hexagonal FeGa$_{3}$Sc$_{3}$Sn$_{2}$ (space group P$\bar{6}$2m, hexagonal) | r2SCAN | theoretical band gap with SOC 0.00 eV
Ba3Si4 (space group P42/mnm) | r2SCAN | dE_g/dP -57.5 meV/GPa | theoretical volumetric deformation potential of the energy gap 2.05 eV | theoretical direct band gap deformation potential ∂E$_{g}$,dir/∂ln V 2.05 eV | bulk modulus −V(∂P/∂V) 35.7 GPa
rhombohedral K$_{3}$O$_{12}$U$_{4}$ (space group R$\bar{3}$m, rhombohedral) | r2SCAN+U | principal EFG component V$_{zz}$ at the K site 0.40 ×10²¹ V/m² | η of the EFG at K 0.37 | K NQCC (absolute value) 0.590 MHz | K NQR frequency ν$_{NQR}$ (highest line) 0.302 MHz
tetragonal Al$_{7}$Ba$_{2}$Cd (space group P$\bar{4}$m2, tetragonal) | r2SCAN | imaginary dielectric function ε$_{2}$ (interband only) at 3 eV 17 | imaginary dielectric function ε$_{2}$ (interband only) at 5 eV 4.3
BaPd2SnS4 (space group I-42m) | r2SCAN | intraband plasma frequency 1.73 eV | root mean square (RMS) electron velocity on the Fermi surface 3.57 ×10⁵ m/s | bulk resistivity × electron mean free path 61.6 ×10⁻¹⁶ Ω m² | plasma frequency along the direction where it is lowest 1.23 eV | largest intraband plasma frequency 1.93 eV | figure of merit ρλ along the optimal transport axis 51.6 ×10⁻¹⁶ Ω m²
Ti2Se3 (space group Cc) | HSE06 | theoretical band-gap energy 0.7 eV
monoclinic Cr$_{4}$O$_{2}$SSe (space group Pm, monoclinic) | r2SCAN | principal EFG component V$_{zz}$ at the Se site -5.95 ×10²¹ V/m² | η of the EFG at Se 0.59 | principal EFG component V$_{zz}$ at the S site -1.92 ×10²¹ V/m² | η of the EFG at S 0.45 | S NQCC (absolute value) 3.22 MHz | S NQR frequency ν$_{NQR}$ (highest line) 1.66 MHz
Na2LiCuF6 (space group P21/c) | HSE06 | theoretical band-gap energy 4.2 eV
orthorhombic GaGe$_{2}$Sc$_{2}$ (space group Immm, orthorhombic) | r2SCAN | bulk modulus B$_{0}$ 91 GPa
orthorhombic As$_{3}$Cd$_{3}$Ce (space group Cmcm, orthorhombic) | r2SCAN+rVV10 | Bader partial charge averaged over Ce sites 1.63 e | Bader partial charge averaged over Cd sites 0.53 e | Bader partial charge averaged over As sites -1.07 e
monoclinic As$_{2}$Pd$_{6}$Zn (space group C2/m, monoclinic) | r2SCAN | abs. cross section per particle volume (small sphere in water, 400–700 nm) 21 μm²/μm³ | abs. cross section per particle volume (small sphere in water, 700–1350 nm) 4.5 μm²/μm³
tetragonal In$_{2}$Zn (space group I4/mcm, tetragonal) | r2SCAN | In NQCC (absolute value) 21.6 MHz | In NQR frequency ν$_{NQR}$ (highest line) 3.47 MHz
tetragonal Co$_{2}$Hf$_{3}$Ir (space group P4/mmm, tetragonal) | r2SCAN | unscreened Drude plasma energy 4.28 eV | minimum unscreened ħω_p over polarizations 3.07 eV | lowest bulk plasmon energy 15.89 eV | solar absorptance α$_{s}$ (opaque) 49 % | luminous transmittance T$_{lum}$ for a 10 nm thin film 30 % | spectral extent of optical hyperbolicity 0.00 eV
monoclinic GeNa$_{2}$Se$_{4}$Th (space group P2/m, monoclinic) | r2SCAN+rVV10 | effective mass of electrons 0.94 m_0
monoclinic CrPt$_{2}$S$_{6}$ (space group C2/m, monoclinic) | r2SCAN+rVV10 | modulus of rigidity (G) 17.6 GPa | E-modulus 47.6 GPa | ν 0.35 | crystallographic density D$_{x}$ 6.19 g/cm3 | bulk modulus −V(∂P/∂V) 47.2 GPa | universal elastic anisotropy index 7.1
tetragonal CuNiPdSn (space group I$\bar{4}$m2, tetragonal) | r2SCAN | volume 14 A^3/atom
ZnPdRh2O6 (space group Cmmm) | r2SCAN | log-log slope of magnetic moment versus volume 0.26 | bulk modulus −V(∂P/∂V) 203 GPa
Pa2Se4Cl (space group Ima2) | r2SCAN+rVV10 | N(E$_{F}$) 0.25 per eV per atom
hexagonal B$_{4}$HfY (space group P6/mmm, hexagonal) | r2SCAN | worst-axis resistivity scaling figure of merit ρ$_{0}$ × λ 15.0 ×10⁻¹⁶ Ω m²
hexagonal AlAuNb (space group P$\bar{6}$m2, hexagonal) | r2SCAN | Fermi-level density of states g(E$_{F}$) in the presence of SOC 0.66 per eV per atom
orthorhombic BCoFe (space group Fmmm, orthorhombic) | r2SCAN with spin–orbit coupling | μ₀M_spin 1.61 T
tetragonal MoTa$_{2}$W (space group P4/mmm, tetragonal) | r2SCAN | average Bader volume per Ta atom 15.1 Å^3 | average Bader volume per W atom 19.1 Å^3 | average Bader volume per Mo atom 17.6 Å^3
rhombohedral HITeTh (space group R3m, rhombohedral) | HSE06 | theoretical band-gap energy 2.6 eV
Sr2CoPdAs4 (space group Amm2) | r2SCAN | Sr 4d PDOS at E$_{F}$ (states/eV/Sr atom) 0.14 | Co 3d PDOS at E$_{F}$ (states/eV/Co atom) 0.87 | Pd 4d PDOS at E$_{F}$ (states/eV/Pd atom) 0.21 | As 4s PDOS at E$_{F}$ (states/eV/As atom) 0.028 | As 4p PDOS at E$_{F}$ (states/eV/As atom) 0.26
triclinic Rb$_{2}$TaTe$_{3}$ (space group P$\bar{1}$, triclinic) | HSE06 | theoretical band-gap energy 1.8 eV
monoclinic Cl$_{4}$InMnTl (space group P2$_{1}$/m, monoclinic) | r2SCAN+U+rVV10 | principal EFG component V$_{zz}$ at the Tl site -8.05 ×10²¹ V/m² | η of the EFG at Tl 0.64 | principal EFG component V$_{zz}$ at the Mn site -1.33 ×10²¹ V/m² | η of the EFG at Mn 0.89 | Mn NQCC (absolute value) 10.6 MHz | Mn NQR frequency ν$_{NQR}$ (highest line) 2.87 MHz
Na3Mn2ZrTe6 (space group C2/m) | HSE06 | theoretical band-gap energy 0.0 eV
orthorhombic AsBa$_{4}$S$_{2}$ (space group Cmcm, orthorhombic) | r2SCAN+rVV10 | elastic stiffness C11 70.3 GPa | elastic stiffness C12 24.8 GPa | elastic stiffness C13 19.6 GPa | elastic stiffness C22 50.8 GPa | elastic stiffness C23 24.4 GPa | elastic stiffness C33 52.3 GPa
orthorhombic In$_{10}$RhS$_{10}$ (space group Pbam, orthorhombic) | r2SCAN+rVV10 | In 5s electron count per atom (filled states) 1.1 | DOS-weighted average of E − E$_{F}$ over occupied In 5s states -5.05 eV | In 5p electron count per atom (filled states) 1.5 | Rh 4d electron count per atom (filled states) 8.4 | DOS-weighted average of E − E$_{F}$ over occupied Rh 4d states -1.94 eV | S 3p electron count per atom (filled states) 4.6
cubic K$_{4}$O$_{12}$Pu$_{3}$Zr (space group Im$\bar{3}$m, cubic) | r2SCAN | nearest-neighbour Pu–O distance 2.09 angstrom | nearest-neighbour Zr–O distance 2.12 angstrom | nearest-neighbour K–O distance 2.98 angstrom
monoclinic C$_{10}$H$_{16}$Cl$_{4}$CoN$_{6}$O$_{2}$ (space group C2/c, monoclinic) | r2SCAN+rVV10 | saturation magnetization 0.086 T
CaZrB4 (space group P6/mmm) | r2SCAN | imaginary dielectric function ε$_{2}$ (interband only) at 3 eV 11 | imaginary dielectric function ε$_{2}$ (interband only) at 5 eV 9.9